Computed values

| Formula | Symmetry | System | Functional | Remark | Result |
|---|---|---|---|---|---|
| titanium monosilicide (101) surface | Pnma | outer planes as cut: Ti/TiSi/Si/Si at depths of 0.0/1.0/1.4/2.2 Å, axes: 6.5 × 3.6 × 5.0 Å | rev-vdW-DF2 | not checked against measurements | WF 3.38 eV |
| hydrogen-terminated 4H-SiC(0001) surface with bilayer-high steps | - | band of the Si-H stretch of SiH bonded to three C (one mode per cell) at the reacting site before the step H* + H* → H2(g) (at an atom of a step's edge and the lower terrace's nearest (C-H and Si-H); with very narrow terraces), 2.6 nm² cell | r²SCAN+rVV10 | - | vibrational frequency in the harmonic approximation 2164 1/cm; Morse-estimated fundamental ν$_{01}$ 2085 1/cm; harmonic wavenumber with deuterium substituted for hydrogen 1555 1/cm |